rev-vdW-DF2 run on CH2C(C)O adsorbed on Ru(0001) finished: closest C(ads)–Ru(surf) contact = 1.99 angstrom, closest O(ads)–Ru(surf) contact = 2.10 angstrom, max. C-C bond length (adsorbate) = 1.47 angstrom, internal C-H bond length of the adsorbate = 1.09 angstrom, internal C-O bond length of the adsorbate = 1.34 angstrom